Ba2Ca3Ag2(110) surface (C2/m, #12), film thickness 4.2 Å by HSE03 -> density of states within about 0.2 eV of the Fermi level 0.811 states/eV per atom
TiAg2Al, (110)-cut slab, thickness ≈ 8 Å by vdW-DF-C09 (remark: doubtful) -> density of states within about 0.2 eV of the Fermi level 0.806 states/eV per atom, spin polarisation near the Fermi level 12.01 %
La3Ni4Si2 (C2/m), (010) surface, 8.0 Å film by r2SCAN meta-GGA -> density of states within about 0.2 eV of the Fermi level 0.842 states/eV per atom
Mo2GaB(11-20) surface (P6_3/mmc, #194), film thickness 4.6 Å by r2SCAN meta-GGA -> density of states within about 0.2 eV of the Fermi level 0.710 states/eV per atom
CaMgAg5(100) surface (I-4m2, #119), film thickness 10.6 Å by MGGAC (remark: doubtful) -> density of states within about 0.2 eV of the Fermi level 0.374 states/eV per atom
PdNiCu4(101) surface (P4/mmm, #123), film thickness 10.2 Å by WC -> density of states within about 0.2 eV of the Fermi level 0.600 states/eV per atom
Ba2CaAu(11-20) surface (R3m, #160), film thickness 8.9 Å by HSE06 hybrid DFT -> density of states within about 0.2 eV of the Fermi level 0.977 states/eV per atom
NiBiTe (P3m1, #156) by SG4 -> density of states within about 0.2 eV of the Fermi level 0.422 states/eV per atom, mean Fermi velocity 7.190 10⁵ m/s
RhNi3(0001) surface (P6_3/mmc, #194), film thickness 4.1 Å by v2-sregTM -> density of states within about 0.2 eV of the Fermi level 1.210 states/eV per atom, spin polarisation near the Fermi level -70.12 %, largest spin moment on one atom 0.925 μB
Mo3IrPt2(100) surface (P2/m, #10), film thickness 9.7 Å by DFT (PBEsol) -> density of states within about 0.2 eV of the Fermi level 0.812 states/eV per atom
CaMg5La4 (P4/mmm) by HSE03 -> density of states within about 0.2 eV of the Fermi level 0.850 states/eV per atom
Pt4In(001) surface (Imma, #74), film thickness 20.8 Å by DFT (PBEsol) -> density of states within about 0.2 eV of the Fermi level 0.763 states/eV per atom
Mn2ZnC(10-10) surface (P6_3/mmc, #194), film thickness 4.9 Å by r2SCAN meta-GGA -> density of states within about 0.2 eV of the Fermi level 0.568 states/eV per atom, largest spin moment on one atom 3.131 μB
Hf2Ni2Zn3 (C2/m, #12) by optPBE-vdW -> density of states within about 0.2 eV of the Fermi level 0.577 states/eV per atom
Hf3NiGe2 (Pnma), (100) surface, 10.6 Å film by HISS -> density of states within about 0.2 eV of the Fermi level 0.363 states/eV per atom
Fe2AlSi (P4/mmm, #123) by HSE06 hybrid DFT -> density of states within about 0.2 eV of the Fermi level 0.258 states/eV per atom, mean Fermi velocity 6.254 10⁵ m/s
Sc4S(10-11) surface (R-3m, #166), film thickness 5.8 Å by HSE06 hybrid DFT (remark: doubtful: the cells may differ in a second way, such as a distortion that only some of them made, so their differences needn't come from the stated change) -> density of states within about 0.2 eV of the Fermi level 0.927 states/eV per atom
MoPt5Cu4 (P4/mmm), (101) surface, 8.2 Å film by optPBE-vdW -> density of states within about 0.2 eV of the Fermi level 0.805 states/eV per atom
LaPt2PdSi2 (P-3m1, #164) by DFT (PBEsol) -> density of states within about 0.2 eV of the Fermi level 0.423 states/eV per atom, shear modulus (Hill average) 51.39 GPa, Young's modulus (Hill average) 138.4 GPa, elastic constant C11 258.1 GPa, elastic constant C12 141.3 GPa, elastic constant C13 102.2 GPa
Hf2Ge (I4/mcm) by HSE06 hybrid DFT -> density of states within about 0.2 eV of the Fermi level 0.247 states/eV per atom
La2Ni3Ge (P-6m2, #187) by DFT (PBEsol) -> density of states within about 0.2 eV of the Fermi level 0.678 states/eV per atom, shear modulus (Hill average) 28.54 GPa, Young's modulus (Hill average) 77.96 GPa, elastic constant C11 149.4 GPa, elastic constant C12 103.6 GPa, elastic constant C13 65.90 GPa
NpCuPO(100) surface (P4/nmm, #129), film thickness 3.7 Å by HSE06 hybrid DFT -> density of states within about 0.2 eV of the Fermi level 0.261 states/eV per atom, spin polarisation near the Fermi level 55.49 %, largest spin moment on one atom 2.862 μB
Co4NiCu2(11-20) surface (R3m, #160), film thickness 3.7 Å by DFT (PBEsol) -> density of states within about 0.2 eV of the Fermi level 1.181 states/eV per atom, largest spin moment on one atom 1.922 μB
W6Ag(10-10) surface (R-3, #148), film thickness 3.4 Å by HSE06 hybrid DFT -> density of states within about 0.2 eV of the Fermi level 0.707 states/eV per atom
Sc2Ru3Al(100) surface (Cmmm, #65), film thickness 10.8 Å by r²SCAN+SOC -> density of states within about 0.2 eV of the Fermi level 0.889 states/eV per atom
AuCuSn2(10-10) surface (P-3m1, #164), film thickness 3.7 Å by HSEsol -> density of states within about 0.2 eV of the Fermi level 0.466 states/eV per atom
LuCo2Ge2 (I4/mmm), (100) surface, 3.9 Å film by r2SCAN meta-GGA -> density of states within about 0.2 eV of the Fermi level 0.931 states/eV per atom
Ta4CN(010) surface (C2/m, #12), film thickness 7.7 Å by HSE06 hybrid DFT -> density of states within about 0.2 eV of the Fermi level 0.469 states/eV per atom
ZrInSn2 (P4/mmm), (110) surface, 5.5 Å film by r2SCAN meta-GGA (remark: doubtful) -> density of states within about 0.2 eV of the Fermi level 0.745 states/eV per atom
Mg6In2N (Fm-3m, #225) by HSEsol -> density of states within about 0.2 eV of the Fermi level 0.396 states/eV per atom
CoNi2Cu(11-20) surface (R-3m, #166), film thickness 3.7 Å by r²SCAN+rVV10 -> density of states within about 0.2 eV of the Fermi level 0.858 states/eV per atom, spin polarisation near the Fermi level -65.15 %, largest spin moment on one atom 2.157 μB
LaRhBN(001) surface (P4/nmm, #129), film thickness 22.4 Å by HSE06 hybrid DFT -> density of states within about 0.2 eV of the Fermi level 0.185 states/eV per atom